We ran r²SCAN+rVV10 on CsGdCdS$_3$ (space group Cmcm, #63) and found that its average volume per atom is 28.6 Å³/atom.
We ran r²SCAN shifted to the HSE06 gap on Pu$_2$(CN$_2$)$_3$ (space group C2/m, #12) and found that its n (E ∥ a, λ = 589 nm) is 1.91, its refractive index at 589 nm for light polarized along b is 1.94 and its RI (λ = 589 nm, ⊥ ab plane) is 2.76.
When Lu2Co17 (space group P63/mmc) is calculated with DFT (r2SCAN), the net spin moment is 1.50 Bohr magnetons per atom. When Lu2Co17 (P63/mmc) is measured, the saturation moment per atom is 1.45 μB (Th2Ni17 type, 4.2 K).
When C10H14B2CdCl4N2O4 (space group P-1) is calculated with r²SCAN+rVV10, the N 2p orbital occupancy per atom is 3.5, the centroid of the occupied N 2p PDOS (E$_{VBM}$ = 0) is -7.18 eV, the H 1s orbital occupancy per atom is 0.6, the centroid of the occupied H 1s PDOS (E$_{VBM}$ = 0) is -6.65 eV, the Cd 4d orbital occupancy per atom is 10 and the centroid of the occupied Cd 4d PDOS (E$_{VBM}$ = 0) is -6.30 eV.